{"formula": "CsTlO", "sg": "C2/m", "xc": "r2SCAN", "formation enthalpy [eV atom⁻¹]": -1.1}
{"formula": "Pr2Co15Al2", "sg": "R-3m", "xc": "r2SCAN", "formation enthalpy [eV atom⁻¹]": -0.1}
{"formula": "IrVO5", "sg": "Pnma", "xc": "r2SCAN+U", "formation enthalpy [eV atom⁻¹]": -1.5}
{"formula": "orthorhombic CuCrTeO6", "sg": "#34", "xc": "r2SCAN+U", "formation enthalpy [eV atom⁻¹]": -1.3}
{"formula": "orthorhombic molybdenum trioxide", "sg": "#40", "xc": "r2SCAN+U", "formation enthalpy [eV atom⁻¹]": -1.8, "experiment": "MoO3 (Pnma): formation enthalpy = -180 kcal/mol, or -1.95 eV/atom"}
{"formula": "orthorhombic Fe2Ni5Ga", "sg": "#69", "xc": "r2SCAN", "formation enthalpy [eV atom⁻¹]": -0.2}
{"formula": "tetragonal Pd3Cu3Ga2", "sg": "#115", "xc": "r2SCAN", "formation enthalpy [eV atom⁻¹]": -0.4}
{"formula": "tetragonal SrAu2O4", "sg": "#88", "xc": "r2SCAN", "formation enthalpy [eV atom⁻¹]": -1.2}
{"formula": "Nb2VC2", "sg": "R-3m", "case": "no spin", "xc": "r2SCAN", "formation enthalpy [eV atom⁻¹]": -0.6}
{"formula": "Mg2Zr5O12", "sg": "P1", "xc": "r2SCAN", "formation enthalpy [eV atom⁻¹]": -3.5}
{"formula": "triclinic Cd3Nb(H2PO3)8·4H2O", "sg": "#1", "xc": "r2SCAN+rVV10", "formation enthalpy [eV atom⁻¹]": -1.5}
{"formula": "LaPd2In2", "sg": "P21/m", "xc": "r2SCAN", "formation enthalpy [eV atom⁻¹]": -0.8}
{"formula": "trigonal gadolinium oxyselenide", "sg": "#164", "xc": "r2SCAN", "formation enthalpy [eV atom⁻¹]": -3.3}
{"formula": "cubic LiCuTe", "sg": "#216", "xc": "r2SCANh", "formation enthalpy [eV atom⁻¹]": -0.7}
{"formula": "trigonal Ni2Al", "sg": "#164", "xc": "r2SCAN", "formation enthalpy [eV atom⁻¹]": -0.5}
{"formula": "monoclinic Ag16Cd8Si7CS32", "sg": "#8", "xc": "r2SCANh", "formation enthalpy [eV atom⁻¹]": -0.5}